α-cristobalite SiO2(101) with 4.9 single Si-OH groups per nm², reaction O-Si(nPr)Cl2* + H2O + H2O → O-Si(nPr)Cl(OH)* + HCl + H2O (co-reactant's ligand exchange; following O-H* + Si(nPr)Cl3 → O-Si(nPr)Cl2* + HCl; the grafted Si is bonded to one O of the surface), 1.63 nm² supercell by transition-state theory on ωB97M-V//r2SCAN+rVV10 with a CCSD(T) cluster correction (remark: r2SCAN+rVV10 missed its lab check on barriers; a higher saddle may lie on the way; a lower path may exist) -> log10 of the rate constant in s⁻¹ from the adsorbed state at 100 °C 1.6, log10 of the rate constant in s⁻¹ from the adsorbed state at 200 °C 4.1, log10 of the rate constant in s⁻¹ from the adsorbed state at 300 °C 5.8, log10 of the rate constant in s⁻¹ from the adsorbed state at 400 °C 7.0
H/Si(001)-(2×1) with unrebonded SB-type steps, reaction Si2H6(g) + H* → SiH3* + SiH4(g) (exchange with a surface group; the molecule's Si atom gives one of its own H atoms to the leaving group, and takes the surface's) at a surface Si atom at a step's edge, 4.73 nm² supercell by transition-state theory on rev-vdW-DF2//r2SCAN+rVV10 (remark: not checked against measurements) -> log10 of the rate constant in s⁻¹ from the adsorbed state at 800 °C 4.5
H/Si(001)-(2×1) with ε∥ = +1.5%, reaction Ge (second layer) + Si (top layer) → Ge (top layer) + Si (second layer) (direct exchange between the top two layers; the two bonded atoms swap places directly, with no adatom or vacancy to help), 2.44 nm² supercell by transition-state theory on RPBE//r2SCAN+rVV10 (remark: not checked against measurements; a bare dimer is flat rather than buckled in some state; on this stretched face a flat dimer may be lower) -> decadic logarithm of the kinetic constant for passing over the barrier, k in s⁻¹, at 400 °C -11.5, decadic logarithm of the kinetic constant for passing over the barrier, k in s⁻¹, at 600 °C -5.5, decadic logarithm of the kinetic constant for passing over the barrier, k in s⁻¹, at 800 °C -1.7, decadic logarithm of the kinetic constant for passing over the barrier, k in s⁻¹, at 1000 °C 0.9